Calculated properties

According to r2SCAN, Ga_Sn (site 2 of 3) in tetragonal Ir5Sn7 in I4mm, tetragonal (1 of 21 replaced) has a substitution energy of 0.0 eV.

According to r2SCAN+rVV10, W_Zr in trigonal Y3Zr2N4 in P-3m1, trigonal (1 of 8 replaced) has a D(E) averaged from about 0.4 eV below to about 0.4 eV above E_F of 0.369 states/eV per atom.

According to HSE06, Y_i⁰ in triclinic Y3Sb in P1, triclinic (supercell of 32 atoms, under yttrium-rich conditions) (remark: doubtful: it includes the strain energy of another functional's geometry) has a formation energy E_f of 2.6 eV.

At the mTASK level, As_S (site 1 of 5) in monoclinic HgZn6S5Se2 in Cm, monoclinic (1 of 15 replaced) shows a theoretical width of the largest electronic gap close to E_F of 1.788 eV and a theoretical HOMO-LUMO gap of 0.000 eV.

According to r2SCAN, a neutral Ta vacancy (site 2 of 2) in V3Ta2NbC6 in P4mm (48-atom cell) has a D(E) averaged from about 0.4 eV below to about 0.4 eV above E_F of 0.451 states/eV per atom.

At the HSE06 level, SrAu2AgGe in Imm2 shows a D(E) averaged from about 0.2 eV below to about 0.2 eV above E_F of 0.366 states/eV per atom.

According to SCAN+rVV10, hexagonal ZrIrAs in P-62m, hexagonal has a D(E) averaged from about 0.2 eV below to about 0.2 eV above E_F of 0.613 states/eV per atom.

At the HSE12s level, V_Se⁰ (site 3 of 9) in trigonal ordered PtSe1.8Te0.2 in P3m1, trigonal (45 atoms per supercell) shows a D(E) averaged from about 0.4 eV below to about 0.4 eV above E_F of 0.163 states/eV per atom.

At the TM level, the (101) surface of In2AlTe4 in I-42m (5.7 Å film) (remark: doubtful: it includes the strain energy of another functional's geometry) shows a surface energy γ of 0.2 J m-2.

According to HSE06, Sc substituting for Y (site 1 of 3) in Y5Ag in P4/mmm (1 in 20) has a D(E) averaged from about 0.4 eV below to about 0.4 eV above E_F of 1.217 states/eV per atom.

According to r2SCAN+rVV10, an ultrathin sheet of rhombohedral vanadium diselenide in R3m, rhombohedral (1L) has an E_vac − E_VBM of 5.9 eV.

According to r2SCAN, P_Zn in cubic zinc telluride (1 of 16 replaced) (remark: doubtful) has a cell spin magnetic moment of 1 μB and a max. atomic spin moment m_s of 0.280 μB.

At the HSE06 level, the trigonal ordered AlP0.25As0.75(11-20) surface in P3m1, trigonal (thickness t = 6.0 Å) shows an E_vac − E_CBM of 4.2 eV.

At the LDA level, LN-type zinc metastannate shows a ΔH_f of -1.9 eV atom⁻¹.

According to HSE06, S_Se (site 2 of 2) in monoclinic ordered PbSe0.5Te0.5 in P2/m, monoclinic (1 of 6 replaced) has a theoretical HOMO-LUMO gap of 0.959 eV.

At the r2SCAN-L level, tetragonal Co2NiAg in I4/mmm, tetragonal shows a D(E) averaged from about 0.4 eV below to about 0.4 eV above E_F of 1.090 states/eV per atom, a spin polarization near the Fermi level of -72.71 % and a max. atomic spin moment m_s of 1.854 μB.

According to r2SCAN, Mo substituting for Te (site 3 of 5) in In7Te10 in R32 (1 in 20) has a cell spin magnetic moment of 4 μB and a max. atomic spin moment m_s of 3.486 μB.

At the HSE06 level, the (001) surface of Ni4ZnO5 in Immm (21.9 Å film) (remark: not the ground state) shows a net magnetization of 0.8 μB/atom.

At the r2SCAN-L level, Sc_Pd⁰ (site 3 of 5) in tetragonal ScPd12Sn3 in P4/mmm, tetragonal (32 atoms per supercell) shows a D(E) averaged from about 0.4 eV below to about 0.4 eV above E_F of 0.400 states/eV per atom.

At the r2SCAN level, triclinic MgZr5In6 in P-1, triclinic shows a unit-cell edge length a of 5.454 angstrom, a lattice parameter b of 6.276 angstrom and a lattice parameter c of 8.275 angstrom.

At the PBEsol level, hexagonal Sr6AlSb2 in P-62m, hexagonal shows a volume per atom of 36 A^3/atom.

At the HSE06 level, P_Se (next to 1 Bi and 3 In) in orthorhombic In2BiSe4 in Imma, orthorhombic (1 of 16 replaced) shows a D(E) averaged from about 0.4 eV below to about 0.4 eV above E_F of 0.191 states/eV per atom.

At the GAM level, a neutral V vacancy in Ti2VO6 in P42/mnm (36-atom cell, from the pure elements) (remark: doubtful: it includes the strain energy of another functional's geometry) shows a formation energy E_f of 6.5 eV.

According to PBEsol, the orthorhombic CsHg2InSe4(100) surface in I222, orthorhombic (thickness t = 13.7 Å) has an E_vac − E_CBM of 3.6 eV.

According to PBEsol, Cl_F (site 2 of 4) in tetragonal barium tetrafluorobromate in I-4, tetragonal (1 of 32 replaced) (remark: doubtful) has a lattice parameter c of 7.948 angstrom.

At the HSE06 level, monoclinic ScAu4 in C2/m, monoclinic (remark: doubtful: the average over energy may be far from the value at the Fermi level itself, and can even change the other way) shows a D(E) averaged from about 0.4 eV below to about 0.4 eV above E_F of 0.231 states/eV per atom.

At the HSEsol level, the trigonal TiNi2Si6(10-10) surface in P-3m1, trigonal (thickness t = 6.4 Å) shows a D(E) averaged from about 0.2 eV below to about 0.2 eV above E_F of 0.396 states/eV per atom.

According to PBEsol, Ta_V (next to 4 Co, 6 Ga and 4 V) in rhombohedral V3Co2Ga2 in R-3m, rhombohedral (1 of 12 replaced) has a substitution energy of 0.8 eV.

According to HSE06, the rhombohedral CoNi2Zn(11-20) surface in R-3m, rhombohedral (thickness t = 7.5 Å) has a theoretical bandgap of 0.0 eV.

According to r2SCAN, the trigonal MgZn2N2(10-11) surface in P-3m1, trigonal (thickness t = 12.8 Å) has a surface energy γ of 1.1 J m-2.

According to rev-vdW-DF2, a (110) film of Pt2Ag3 (about 9 Å thick ({210} on the underlying cubic axes), with Au for the outermost Ag) has a D(E) averaged from about 0.2 eV below to about 0.2 eV above E_F of 0.593 states/eV per atom.

According to HSE06, monoclinic MnIr2Ga4 in C2/m, monoclinic has a volume per atom of 15 A^3/atom.